Compound & Space group & Theory & Workfunction [eV] \\
\hline
Tc$_2$MoV$_8$(132) surface & C2/m & r2SCAN & 4.03 \\
W$_2$B(112) surface & I4/mcm & r2SCAN & 4.20 \\